Calculated properties

| Crystal | Theory | Remark | d_min(adatom–N) at the saddle point of the lowest-energy hopping path [Å] | Adatom height at the transition state of the easiest hop, relative to the clean surface's outermost atom [Å] | Bader charge in the transition state (TS) of the easiest hop [e] | Adatom spin moment magnitude (Hirshfeld) at the lowest-barrier hopping saddle point [μ_B] |
|---|---|---|---|---|---|---|
| a single Ti adatom on monolayer h-BN under 3% of biaxial tension | r²SCAN+rVV10 | - | 2.33 | 2.30 | 0.36 | 3.33 |
| lone chromium adatom on otherwise adsorbate-free β-Mo₂N(001) | rev-vdW-DF2 | - | 2.36 | 1.69 | 0.29 | 3.83 |
| lone aluminum adatom on otherwise adsorbate-free β-Si₃N₄(0001) | r²SCAN+rVV10 | the program warned about an electronic state; the surface is metastable, as it has a lower form | 1.94 | 0.31 | 1.87 | 0.52 |
| a single Na adatom on bare GaN(10-10) | r²SCAN+rVV10 | may depend on the cell and k-mesh | 2.44 | 1.82 | 0.84 | 0.11 |